We ran r2SCAN meta-GGA on BiTi2NCl2 in #10 and found that its width of the transparency window above the lowest plasmon is 0.00 eV, its hyperbolic bandwidth is 1.88 eV, its chroma C* is 5, its color coordinate L* is 75, its red–green coordinate a* is -4 and its b* (yellowness/blueness) is 2.
When ThHfZr2N4 (thorium hafnium zirconium nitride) in #160 is calculated with r²SCAN+rVV10, the width of the transparency window above the lowest plasmon is 0.00 eV, the hyperbolic bandwidth is 0.00 eV, the chroma C* is 25, the color coordinate L* is 91, the red–green coordinate a* is -5 and the b* (yellowness/blueness) is 24.
We ran r2SCAN meta-GGA on KAlGe in P4/nmm and found that its width of the transparency window above the lowest plasmon is 0.13 eV, its hyperbolic bandwidth is 0.31 eV, its chroma C* is 9, its color coordinate L* is 70, its red–green coordinate a* is -1 and its b* (yellowness/blueness) is -9.
We ran r2SCAN meta-GGA on intermetallic Li2PdBi in #216 and found that its width of the transparency window above the lowest plasmon is 0.00 eV, its hyperbolic bandwidth is 0.00 eV, its chroma C* is 36, its color coordinate L* is 47, its red–green coordinate a* is 25 and its b* (yellowness/blueness) is -26.
We ran r2SCAN meta-GGA on rutile-type TaO2 and found that its width of the transparency window above the lowest plasmon is 0.97 eV, its hyperbolic bandwidth is 1.77 eV, its chroma C* is 0.00, its color coordinate L* is 66, its red–green coordinate a* is 0.00 and its b* (yellowness/blueness) is 0.00.
We ran r2SCAN meta-GGA on intermetallic YRhGa in #62 and found that its width of the transparency window above the lowest plasmon is 9.76 eV, its hyperbolic bandwidth is 0.00 eV, its color coordinate L* is 78 and its smallest principal value of ħω_p is 1.97 eV.
When Li2Zr5Se8 (lithium zirconium selenide) in #12 is calculated with r2SCAN meta-GGA, the width of the transparency window above the lowest plasmon is 0.00 eV, the hyperbolic bandwidth is 0.00 eV, the chroma C* is 9, the color coordinate L* is 51, the red–green coordinate a* is -2 and the b* (yellowness/blueness) is -8.
When Ca2BrF2 in P4mm is calculated with r2SCAN meta-GGA, the width of the transparency window above the lowest plasmon is 4.38 eV, the hyperbolic bandwidth is 0.93 eV, the chroma C* is 6, the color coordinate L* is 29, the red–green coordinate a* is -1 and the b* (yellowness/blueness) is -5.
When Sr2CuO3 (strontium copper oxide) in #71 is calculated with r2SCAN meta-GGA, the width of the transparency window above the lowest plasmon is 0.82 eV, the hyperbolic bandwidth is 1.75 eV, the chroma C* is 28, the color coordinate L* is 46, the red–green coordinate a* is 26 and the b* (yellowness/blueness) is 9.
When Na6HCl3 in #99 is calculated with r2SCAN meta-GGA, the width of the transparency window above the lowest plasmon is 0.00 eV, the hyperbolic bandwidth is 0.92 eV, the chroma C* is 11, the color coordinate L* is 54, the red–green coordinate a* is 11 and the b* (yellowness/blueness) is 2.
When K3Au2C6 (potassium gold carbide) in #164 is calculated with r²SCAN+rVV10, the width of the transparency window above the lowest plasmon is 1.00 eV, the hyperbolic bandwidth is 0.33 eV, the chroma C* is 23, the color coordinate L* is 39, the red–green coordinate a* is -3 and the b* (yellowness/blueness) is -22.
When Ba3Mg2Au2Te2 in R-3m is calculated with r²SCAN+rVV10, the width of the transparency window above the lowest plasmon is 0.00 eV, the hyperbolic bandwidth is 0.21 eV, the chroma C* is 14, the color coordinate L* is 70, the red–green coordinate a* is -14 and the b* (yellowness/blueness) is 3.